{"formula": "free pair of neutral aluminum and titanium atoms", "case": "lowest-energy state found, separate α and β spatial orbitals", "xc": "scalar-relativistic r2SCAN", "N↑ − N↓ at 1 Å separation": 5, "N↑ − N↓ at 1.2 Å separation": 1, "N↑ − N↓ at 1.3 Å separation": 1, "N↑ − N↓ at 1.4 Å separation": 1, "N↑ − N↓ at 1.5 Å separation": 1, "N↑ − N↓ at 1.6 Å separation": 1}
{"formula": "free pair of neutral phosphorus and niobium atoms", "case": "lowest-energy state found, separate α and β spatial orbitals", "xc": "scalar-relativistic CCSD(T)", "remark": "less sure, as one determinant describes the pair poorly; unlike r2SCAN's", "N↑ − N↓ at 1.2 Å separation": 2}